{"formula": "monoclinic Sn2OH2", "sg": "C2/m", "case": "-0.75% biaxial strain in the (010) plane", "xc": "rev-vdW-DF2", "hole eff. mass (directional harmonic avg.) [m0]": 0.301, "energy difference ΔE with respect to the unstrained lattice [meV atom⁻¹]": 0.564, "average in-plane normal stress (+ tensile, − compressive) [GPa]": -0.467}
{"formula": "trigonal W4SeTe7", "sg": "P3m1", "xc": "GLLB-SC", "remark": "doubtful", "hole eff. mass (directional harmonic avg.) [m0]": 0.595}
{"formula": "antimony telluride", "case": "nanosheet", "xc": "LDA", "hole eff. mass (directional harmonic avg.) [m0]": 0.768}
{"formula": "CdZnS2", "sg": "P3m1", "case": "+1.5% biaxial strain in the (0001) plane", "xc": "GGA-PBE", "hole eff. mass (directional harmonic avg.) [m0]": 0.398, "energy difference ΔE with respect to the unstrained lattice [meV atom⁻¹]": 3.006, "average in-plane normal stress (+ tensile, − compressive) [GPa]": 1.543}
{"formula": "cubic BaSrZrSnO6", "sg": "F-43m", "xc": "GGA-PBEsol", "remark": "doubtful", "hole eff. mass (directional harmonic avg.) [m0]": 1.183}
{"formula": "cubic MgHgIn4S8", "sg": "F-43m", "case": "+3% biaxial strain in the (110) plane", "xc": "GGA-PBEsol", "hole eff. mass (directional harmonic avg.) [m0]": 0.943, "energy difference ΔE with respect to the unstrained lattice [meV atom⁻¹]": 14.48, "average in-plane normal stress (+ tensile, − compressive) [GPa]": 3.365}
{"formula": "monoclinic SnSi3O8", "sg": "P2/m", "case": "+0.75% uniaxial strain along [001]", "xc": "vdW-DF", "hole eff. mass (directional harmonic avg.) [m0]": 1.438}
{"formula": "cubic NaBaTiBiO6", "sg": "F-43m", "xc": "GGA-PBE", "remark": "doubtful", "hole eff. mass (directional harmonic avg.) [m0]": 1.330}
{"formula": "monoclinic Ga8Se5S3", "sg": "Cm", "xc": "PBE+D3(BJ)", "hole eff. mass (directional harmonic avg.) [m0]": 0.292}
{"formula": "Rb2TaNbO6", "sg": "Pmm2", "xc": "LAK", "remark": "doubtful", "hole eff. mass (directional harmonic avg.) [m0]": 1.651}
{"formula": "tetragonal Ba2ZnH6", "sg": "I4/mmm", "xc": "WC", "hole eff. mass (directional harmonic avg.) [m0]": 0.289}
{"formula": "monoclinic Cd2SeSO8", "sg": "Pm", "case": "+1% biaxial strain in the (001) plane", "xc": "GGA-PBE", "remark": "doubtful", "hole eff. mass (directional harmonic avg.) [m0]": 2.132}
{"formula": "monoclinic Ge4N4OS", "sg": "Cm", "xc": "PBE+D3", "hole eff. mass (directional harmonic avg.) [m0]": 2.078}
{"formula": "monoclinic Mg2CdZnS4", "sg": "Pm", "case": "+2.25% biaxial strain in the (010) plane", "xc": "GGA-PBE", "hole eff. mass (directional harmonic avg.) [m0]": 0.464}
{"formula": "monoclinic Ga2Al2SiO8", "sg": "C2/m", "xc": "GGA-PBEsol", "remark": "doubtful", "hole eff. mass (directional harmonic avg.) [m0]": 4.054}
{"formula": "Hf3Se5S", "case": "nanosheet", "xc": "TPSS", "hole eff. mass (directional harmonic avg.) [m0]": 0.201}
{"formula": "HfSSe", "case": "nanosheet, +2.25% biaxial strain in its plane", "xc": "rSCAN", "hole eff. mass (directional harmonic avg.) [m0]": 0.238, "energy difference ΔE with respect to the unstrained lattice [meV atom⁻¹]": 11.19, "average in-plane stress σ_2D (+ tensile, − compressive) [N/m]": 1.997}
{"formula": "rhombohedral CoAlO3", "sg": "R-3", "case": "at 6 GPa", "xc": "GGA-PBE", "remark": "doubtful", "hole eff. mass (directional harmonic avg.) [m0]": 3.978}
{"formula": "trigonal Ba3Hf2TiO9", "sg": "P-3m1", "xc": "GGA-PBE", "hole eff. mass (directional harmonic avg.) [m0]": 1.168}
{"formula": "trigonal Be3CS", "sg": "P3m1", "xc": "LDA", "remark": "doubtful", "hole eff. mass (directional harmonic avg.) [m0]": 0.765}
{"formula": "trigonal LaBiSc2O6", "sg": "P3m1", "xc": "GGA-PBE", "hole eff. mass (directional harmonic avg.) [m0]": 1.637}
{"formula": "orthorhombic Sc3GaAl2N6", "sg": "Amm2", "case": "-2.4% biaxial strain in the (100) plane", "xc": "r²SCAN", "hole eff. mass (directional harmonic avg.) [m0]": 0.409, "energy difference ΔE with respect to the unstrained lattice [meV atom⁻¹]": 17.72, "average in-plane normal stress (+ tensile, − compressive) [GPa]": -10.36}
{"formula": "GeSnS2Se2", "case": "sheet", "xc": "GGA-PBE", "remark": "doubtful: the gap is so narrow that the bands may be inverted", "hole eff. mass (directional harmonic avg.) [m0]": 0.416}
{"formula": "Mg5SSe4", "sg": "R3m", "xc": "LDA", "hole eff. mass (directional harmonic avg.) [m0]": 0.542}
{"formula": "GaAlO3", "sg": "R3c", "case": "+0.5% biaxial strain in the (0001) plane", "xc": "GGA-PBE", "hole eff. mass (directional harmonic avg.) [m0]": 1.560}
{"formula": "Na4SnO3", "sg": "Cc", "case": "-0.8% biaxial strain in the (100) plane", "xc": "r²SCAN", "hole eff. mass (directional harmonic avg.) [m0]": 1.958, "energy difference ΔE with respect to the unstrained lattice [meV atom⁻¹]": 0.414, "average in-plane normal stress (+ tensile, − compressive) [GPa]": -0.609}
{"formula": "trigonal InGa2N3", "sg": "P3m1", "case": "+4.5% shear strain between [11-20] and [0001]", "xc": "PW91", "hole eff. mass (directional harmonic avg.) [m0]": 0.333}
{"formula": "β-silicon nitride", "sg": "P6_3/m", "xc": "GGA-PBE", "hole eff. mass (directional harmonic avg.) [m0]": 1.047}
{"formula": "monoclinic In4GaBP6", "sg": "Cm", "xc": "r²SCAN", "hole eff. mass (directional harmonic avg.) [m0]": 0.172}
{"formula": "orthorhombic CdGeO2", "sg": "Pnma", "xc": "LDA", "hole eff. mass (directional harmonic avg.) [m0]": 1.143}
{"formula": "tetragonal MgZnSe2", "sg": "P-4m2", "case": "+0.5% biaxial strain in the (100) plane", "xc": "GGA-PBE", "hole eff. mass (directional harmonic avg.) [m0]": 0.352, "energy difference ΔE with respect to the unstrained lattice [meV atom⁻¹]": 0.326, "average in-plane normal stress (+ tensile, − compressive) [GPa]": 0.465}
{"formula": "tetragonal CaSrTi2O6", "sg": "P4/mmm", "case": "at 6 GPa", "xc": "GLLB-SC", "remark": "doubtful", "hole eff. mass (directional harmonic avg.) [m0]": 1.468}